tetragonal LaPdSe (space group P4/nmm) was studied in r2SCAN meta-GGA, where its heat of formation equals -1.48 eV/atom. cubic Y6Mg23 (space group Fm-3m) was studied in r2SCAN meta-GGA, where its net spin moment equals 0.00 Bohr magnetons per atom. orthorhombic KSr2Ir6Si6 (space group Fmmm) was studied in r2SCAN meta-GGA, where its bulk modulus B_0 equals 96 GPa. Within r2SCAN+rVV10, BaHgSe2 (space group Pmc21) is found to have a mass density of 6.64 g/cm^3, a formation energy ΔE_cp relative to the most competing phases of -15 meV/atom and an atomization energy per atom of 3.46 eV/atom. Within r2SCAN meta-GGA, the (001) surface of BeSi3As2 (space group I-4m2) is found to have an IP of 4.92 eV. triclinic K3Y3AgMg3CdAlSe5S7 (space group P1) was studied in r2SCAN+rVV10, where its mass density equals 3.60 g/cm^3, its formation energy ΔE_cp relative to the most competing phases equals 45 meV/atom and its atomization energy per atom equals 4.34 eV/atom. Within HSE06 hybrid DFT, pseudowollastonite (CaSiO3) (space group C2/c) is found to have a computed minimum direct band gap of 6.54 eV. Within r2SCAN meta-GGA, the (010) surface of Cs5Rb10Cu15SbO4(AsO4)9 (space group Cm) is found to have a surface energy of 0.44 J/m². Within r2SCAN meta-GGA, the (011) surface of ReMnB4 (space group Pmma) is found to have a surface energy of 3.06 J/m². Within HSE06 hybrid DFT, rhombohedral PaNF (space group R-3m) is found to have a computed energy band gap of 0.67 eV. Within r2SCAN+D4, rhombohedral Sc6NbTe7I7 (space group R32) is found to have a sliding energy barrier of 0.14 meV/Å² and an interlayer sliding barrier (at the harder gap if there are two) of 0.23 meV/Å². triclinic W8Sb16O47S (space group P1) was studied in HSEsol, where its volume equals 14.1 A^3/atom. Within r2SCAN+rVV10, orthorhombic MgAl4As4Te (space group Cmc2_1) is found to have a bulk modulus B_0 of 66 GPa. Within r2SCAN meta-GGA, MgAs2O5 (space group P21/c) is found to have a volume of 14.3 A^3/atom. monoclinic Fe2AsP3 (space group Pm) was studied in r2SCAN+rVV10, where its volume equals 13.1 A^3/atom. rhombohedral Sr6Cd2As2S5 (space group R-3m) was studied in r2SCAN+rVV10, where its heat of formation equals -1.91 eV/atom.